First-principles data

We ran one-shot HSE06 on r2SCAN+rVV10 orbitals and geometries on a substrate-free ZrO2 film 5 cation layers thick, cut parallel to the (101) plane of the tetragonal P42/nmc crystal (indexed on a 3.6 × 3.6 × 5.2 Å cell, with 5 H2O taken up on each face per 45 Å² cell) (remark: not checked against measurements; some molecules are loosely bound and turn easily; sensitive to the arrangement of H; the k-mesh can miss a band edge) and found that its electron affinity (from the bulk band edge, face with the higher vacuum level) is 1.51 eV and its electron affinity (from the bulk band edge, face with the lower vacuum level) is 0.30 eV.
We ran one-shot HSE06 on r2SCAN+rVV10 orbitals and geometries on an isolated slab of 5 cation layers cleaved from bulk brookite TiO2 parallel to (111) (indexed on a 9.2 × 5.4 × 5.1 Å cell, bare) (remark: not checked against measurements; one-shot gaps come out too wide in this compound; the k-mesh can miss a band edge) and found that its electron affinity (mean of both faces) is 3.96 eV and its calculated band gap (counting any surface states) is 4.3 eV.
When a polar o-phase (Pca21) HfO2 (101) film with 8 layers of metal ions and vacuum on both sides (polar axis c, with 2 × (OH⁻ added on the positive face and H⁺ added on the negative face) per 36 Å² cell) is calculated with r2SCAN+rVV10 (remark: not checked against measurements; sensitive to the arrangement of H; the k-mesh can miss a band edge), the electron affinity (from the bulk band edge, polarization's positive face) is 0.47 eV and the electron affinity (from the bulk band edge, polarization's negative face) is 0.47 eV.
When an m-Hf0.5Zr0.5O2 (-101) slab in vacuum (P21/c, 8 cation layers) (Hf and Zr in alternate planes, with 1 HF taken up on each face per 35 Å² cell) is calculated with one-shot HSE06 on r2SCAN+rVV10 orbitals and geometries (remark: not checked against measurements; sensitive to the arrangement of H; the k-mesh can miss a band edge), the electron affinity (from the bulk band edge, mean of both faces) is 2.91 eV.
We ran r2SCAN+rVV10 on a free-standing rock-salt (Fm-3m) MgO(100) slab with 8 cation layers (in-plane lattice relaxed, with areas as cut, bare) (remark: not checked against measurements; the k-mesh can miss a band edge) and found that its electron affinity (from the bulk band edge, mean of both faces) is -0.35 eV.